DFT results

PET-OMat-S (machine-learned potential) predicts that WP2 in C2/m (-0.5% biaxial strain in the (001) plane) has a strain energy per atom of 0.642 meV atom⁻¹ and a mean in-plane normal stress in the tension-positive convention of -1.405 GPa.
GGA-PBE gives Fe3Ni2 in P4/mmm (-0.75% biaxial strain in the (100) plane) a V/N of 11.3 Å³ per atom.
DFT-LDA predicts that InGaN2 in Cm has a V/N of 13.1 Å³ per atom.
PET-MAD-S 1.6 (machine-learned potential) gives Mg2Cd3STe4 in Cm (-0.8% uniaxial strain along [010]) a V/N of 32.1 Å³ per atom.